Calculated properties

crystal & symmetry & method & result \\
\hline
monoclinic LaSiTe3 & P2_1/c & r2SCAN+rVV10 & hole effective mass at 4° from the c* axis 0.51 m₀; b-axis hole mass mh,b 1.1 m₀; effective mass of holes at 4° to the a-axis 3.1 m₀ \\
MnRhGa & P63/mmc & r²SCAN & unscreened Drude plasma energy 4.98 eV; lowest unscreened intraband plasma energy over electric-field directions 4.12 eV; energy of the lowest plasmon mode 18.39 eV; −ε1/ε2 at 633 nm 0.27; opaque-surface solar absorptance α_sol 40 %; visible transmittance T_vis at a film thickness of 10 nm 30 % \\
cubic barium iron uranium oxide Ba2FeUO6 & Fm-3m & r2SCAN+U & volume magnetization μ0M 0.48 T \\
tetragonal intermetallic RbKGa3 & I4/mmm & r²SCAN & mean atoms-in-molecules (AIM) charge on Rb 0.70 e; mean atoms-in-molecules (AIM) charge on K 0.73 e; mean atoms-in-molecules (AIM) charge on Ga -0.48 e \\
C14H10CdN6Zn & Cccm & r2SCAN+rVV10 & cadmium 4d occupation number per atom 10; VBM-referenced center of mass of the occupied Cd 4d partial DOS -5.64 eV; zinc 3d occupation number per atom 9.9; VBM-referenced center of mass of the occupied Zn 3d partial DOS -5.12 eV; carbon 2p occupation number per atom 2.8; VBM-referenced center of mass of the occupied C 2p partial DOS -3.69 eV \\
sulvanite NbCu3Te4 & P-43m & HSE & calculated band gap 1.5 eV \\
tetragonal silver copper aluminum telluride AgCuAl2Te4 & I-42m & r2SCAN+rVV10 & VBM-referenced center of mass of the occupied Te 5s partial DOS -11.76 eV; tellurium 5p occupation number per atom 4.5; VBM-referenced center of mass of the occupied Te 5p partial DOS -3.22 eV \\
orthorhombic intermetallic NiRh14Ir & Amm2 & r²SCAN & mean atoms-in-molecules (AIM) charge on Ni 0.31 e; mean atoms-in-molecules (AIM) charge on Rh -0.01 e; mean atoms-in-molecules (AIM) charge on Ir -0.22 e \\
tetragonal intermetallic CaSc3Ga4 & P4/mmm & r²SCAN & plasma energy 4.06 eV; r.m.s. Fermi speed 5.41 ×10⁵ m/s; ρ0 × λ 17.8 ×10⁻¹⁶ Ω m²; plasma frequency along the direction where it is lowest 4.03 eV; highest plasma frequency ωp in any direction 4.11 eV; resistivity × MFP along the best axis 17.6 ×10⁻¹⁶ Ω m² \\
tetragonal cesium silver tin sulfide Cs2Ag2SnS4 & P4_2/mcm & r2SCAN+rVV10 & dNN(Sn–S) 2.41 Å; dNN(Ag–S) 2.63 Å; dNN(Cs–S) 3.65 Å \\
Cs2GeB4S9 & C2 & r2SCAN+rVV10 & average volume per atom 25 A^3/atom \\
tetragonal intermetallic TiTaNb2 & P4/mmm & r²SCAN & 11 component of the elastic stiffness tensor in Voigt notation 188 GPa; 12 component of the elastic stiffness tensor in Voigt notation 125 GPa; 13 component of the elastic stiffness tensor in Voigt notation 125 GPa; 33 component of the elastic stiffness tensor in Voigt notation 200 GPa; 44 component of the elastic stiffness tensor in Voigt notation 26.6 GPa; 66 component of the elastic stiffness tensor in Voigt notation 35.9 GPa \\